At the the learned potential PET-MAD (on structures that it relaxed and DFT didn't) level, trigonal WVNaO6 (P3, trigonal) (ion: Na, by: vacancy) shows a MLIP energy barrier for sodium migration via the vacancy mechanism of 1.31 eV and a 3D percolation barrier for sodium vacancy hopping, computed with a machine-learning force field (MLFF) of 1.52 eV.
At the the learned potential PET-MAD (on structures that it relaxed and DFT didn't) level, cubic Na2Sr2O6 (I213, cubic) (ion: Na, by: vacancy) shows a MLIP energy barrier for sodium migration via the vacancy mechanism of 0.48 eV and a 3D percolation barrier for sodium vacancy hopping, computed with a machine-learning force field (MLFF) of 0.48 eV.
At the a learned potential (on structures that it relaxed and DFT didn't) level, triclinic YNaCl4 (P-1, triclinic) (ion: Na, by: vacancy, directions: 1) shows a MLIP energy barrier for sodium migration via the vacancy mechanism of 0.23 eV.